Computed values

Formula; System; Method; Result
gaseous As(NH2)3⁺; doublet, cation of: triaminoarsine; ωB97X-D3(BJ); "net atomic charge of arsenic in the Hirshfeld scheme 0.60 e; partial charge carried by each NH₂ moiety in the Hirshfeld scheme 0.13 e; Hirshfeld spin on As 0.41; ρ_spin(Hirshfeld) per NH₂ ligand 0.20"
gaseous AsH(SiH3)⁺; singlet, rearranged, cation of: hydrido(silyl)arsenic; ωB97X-D3(BJ); net atomic charge of arsenic in the Hirshfeld scheme 0.24 e
gaseous AsO2(OH); name: hydroxodioxoarsenic; ωB97X-D3(BJ); "net atomic charge of arsenic in the Hirshfeld scheme 0.74 e; lowest partial atomic charge (Hirshfeld) on a lone oxygen attached to the central arsenic -0.36 e; most positive charge from Hirshfeld population analysis for a terminal oxygen attached to the arsenic centre -0.34 e; Hirshfeld charge of the hydroxo ligand -0.03 e"
gaseous AsH(vinyl)⁻; singlet, anion of: hydrido(vinyl)arsenic; ωB97X-D3(BJ); "net atomic charge of arsenic in the Hirshfeld scheme -0.50 e; Hirshfeld charge on the terminal H atom bonded to the central As -0.08 e; vinyl ligand charge (Hirshfeld) -0.42 e"
gaseous As(iPr)Cl2; name: dichloro(isopropyl)arsine; ωB97X-D3(BJ); "net atomic charge of arsenic in the Hirshfeld scheme 0.30 e; total Hirshfeld charge of the CH(CH₃)₂ moiety -0.01 e; Hirshfeld charge on each Cl atom -0.14 e"
gaseous AsI2; name: arsenic diiodide; ωB97X-D3(BJ); "net atomic charge of arsenic in the Hirshfeld scheme 0.13 e; Hirshfeld charge on each I atom -0.07 e; Hirshfeld spin on As 0.76; integrated spin density on each I atom (Hirshfeld partitioning) 0.12"
gaseous AsH(OH); name: hydrido(hydroxo)arsenic; ωB97X-D3(BJ); "net atomic charge of arsenic in the Hirshfeld scheme 0.15 e; Hirshfeld charge on the terminal H atom bonded to the central As -0.02 e; Hirshfeld charge of the hydroxo ligand -0.13 e; Hirshfeld spin on As 0.85; integrated spin density on the monoatomic H ligand of the central As (Hirshfeld partitioning) 0.03; spin population (Hirshfeld) of the hydroxido ligand 0.13"
gaseous As(SH); name: (sulfanyl)arsenic; ωB97X-D3(BJ); "net atomic charge of arsenic in the Hirshfeld scheme 0.06 e; sum of Hirshfeld atomic charges over the SH fragment -0.06 e; Hirshfeld spin on As 1.74; Hirshfeld spin population on the sulfanyl ligand 0.26"
gaseous AsO2F⁺; doublet, cation of: fluorodioxoarsenic; ωB97X-D3(BJ); "net atomic charge of arsenic in the Hirshfeld scheme 1.05 e; lowest O Hirshfeld atomic charge -0.13 e; maximum Hirshfeld atomic charge q_max(O) 0.09 e; net atomic charge of fluorine in the Hirshfeld scheme -0.01 e; Hirshfeld spin on As 0.04; minimum Hirshfeld spin population on any O atom 0.01"
gaseous AsFBr⁺; singlet, cation of: bromofluoroarsenic; ωB97X-D3(BJ); "net atomic charge of arsenic in the Hirshfeld scheme 0.82 e; net atomic charge of fluorine in the Hirshfeld scheme -0.08 e; net atomic charge of bromine in the Hirshfeld scheme 0.25 e"
gaseous As(OH)3; name: trihydroxyarsine; ωB97X-D3(BJ); "net atomic charge of arsenic in the Hirshfeld scheme 0.45 e; net Hirshfeld charge per coordinated OH group -0.15 e"
gaseous As(OEt)3; name: triethoxyarsine; ωB97X-D3(BJ); "net atomic charge of arsenic in the Hirshfeld scheme 0.43 e; least positive Hirshfeld charge on one ethoxo ligand -0.15 e; most positive Hirshfeld charge on one ethoxo ligand -0.13 e"
gaseous As(vinyl)2⁻; singlet, anion of: divinylarsenic; ωB97X-D3(BJ); "net atomic charge of arsenic in the Hirshfeld scheme -0.27 e; Hirshfeld charge on each vinyl ligand -0.36 e"
gaseous As(OEt); name: ethoxoarsenic; ωB97X-D3(BJ); "net atomic charge of arsenic in the Hirshfeld scheme 0.13 e; partial charge of the coordinated ethoxy group in the Hirshfeld scheme -0.13 e; Hirshfeld spin on As 1.77; Hirshfeld spin population of the ethoxide ligand 0.23"
gaseous AsH2I⁻; doublet, anion of: iodoarsine; ωB97X-D3(BJ); "net atomic charge of arsenic in the Hirshfeld scheme -0.21 e; Hirshfeld charge on each H atom -0.06 e; net atomic charge of iodine in the Hirshfeld scheme -0.68 e; Hirshfeld spin on As 0.70; integrated spin density on each H atom (Hirshfeld partitioning) 0.02; Hirshfeld spin on I 0.26"
gaseous AsH2(OtBu); name: (tert-butoxy)arsine; ωB97X-D3(BJ); "net atomic charge of arsenic in the Hirshfeld scheme 0.21 e; Hirshfeld partial charge of each terminal H ligand at the As center -0.03 e; net Hirshfeld charge on the OtBu ligand -0.15 e"